Simulation summary

Compound	Case	Method	Remark	Result
a free-standing (010) film of 6 cation layers cut from monoclinic (P21/c) Hf0.5Zr0.5O2	Hf and Zr in alternate planes, with 2 × (O replaced by NH) on each face per 27 Å² cell	HSE06 on r²SCAN+rVV10 geometries	not checked against measurements	surface energy (mean of both faces, relative to the crystal and free NH3 and H2O at 0 K) 2.56 J/m²; energy relative to the bulk monoclinic (P21/c) phase and free NH3 and H2O at 0 K 706.3 meV per cation; energy change from the bare film (per O replaced by NH, taking up NH3 and giving off H2O, negative if favorable) 0.996 eV
freestanding (001)-oriented monoclinic HfO$_2$ (P21/c) thin film with a thickness of 8 cation layers	O → 2 F substitution, 2 per 26 Å² on each side	r²SCAN on r²SCAN+rVV10 geometries	not checked against measurements	surface energy (mean of both faces, relative to the crystal and free HF and H2O at 0 K) -1.09 J/m²; energy relative to the bulk monoclinic (P21/c) phase and free HF and H2O at 0 K -224.8 meV per cation; energy change from the bare film (per O replaced by 2 F, taking up HF and giving off H2O, negative if favorable) -2.358 eV; magnitude of the difference between its faces' vacuum levels 0.00 eV
freestanding corundum-type Al$_2$O$_3$ (α phase, R$\bar{3}$c) nanosheet with (11$\bar{2}$0) faces and a thickness of 6 cation layers	orientation given for a 4.8 × 4.8 × 13.0 Å bulk cell, excess oxygen bound as peroxide, 1 O per 36 Å² cell on each surface	r²SCAN+rVV10	not checked against measurements	surface energy (mean of both faces, relative to the crystal and free O2 at 0 K) 2.62 J/m²; energy relative to the bulk α (corundum, R-3c) phase and free O2 at 0 K 483.4 meV per cation; energy change from the bare film (per O added as a peroxide, taking up O2, negative if favorable) 0.181 eV; magnitude of the difference between its faces' vacuum levels 0.00 eV; change in ionisation energy from the bare film (from the bulk band edge, mean of both faces) 0.14 eV
free-standing ZrO$_2$ slab (parent phase: tetragonal P42/nmc, orientation: (001), cation layers: 6)	H$_2$O adsorbed on both surfaces at 4 per 26 Å² each, indexed to lattice parameters 3.6, 3.6 and 5.2 Å	HSE06 on r²SCAN+rVV10 geometries	the same calculation in r2SCAN+rVV10 missed its lab check; it may have no barrier to the lower form; only metastable	surface energy (mean of both faces, relative to the crystal and free H2O at 0 K) -0.49 J/m²; energy change from the bare film (per H2O taken up, negative if favorable) -0.712 eV